Calculated properties

Mn2NCl in P3m1, -1.2% biaxial strain in the (0001) plane by LDA => magnetic moment per atom 0.88 μB/atom
cubic perovskite SrMnO3 by HSE03 (remark: not the ground state) => magnetic moment per atom 0.60 μB/atom
NbMoO5 in Amm2, -2.25% biaxial strain in the (001) plane, other dimensions held by PBE (remark: doubtful) => magnetic moment per atom 0.04 μB/atom
eta-Fe5Si3, +2% biaxial strain in the (0001) plane, other dimensions held by PBE => magnetic moment per atom 1.05 μB/atom; vs measured: unstrained Fe5Si3 (D8_8 (Mn5Si3 type), P63/mcm): saturation moment per atom 0.606 μB (0 K)